We ran PBEsol+D3 on Al₃P₂Sb in Immm, No. 71 and found that its computed band-gap energy is 0.00 eV.
We ran r2SCAN+D3(BJ) on ZrNiAs in Cmcm (+1.6% biaxial strain in the (001) plane, other dimensions held) and found that its ⟨dNN⟩ is 2.422 Å, its shortest bond length from As to its first coordination sphere is 2.241 Å and its d_max from As to its first coordination shell is 2.241 Å.
We ran DFT-r2SCAN on La₂Bi₄O₉ in C2, No. 5 and found that its harmonic average of the effective mass of holes over crystal directions is 2.066 m₀.
We ran DFT-PBEsol on Y₂In₄O₉ in Cm, No. 8 (+2% biaxial strain in the (001) plane) and found that its computed band-gap energy is 1.34 eV.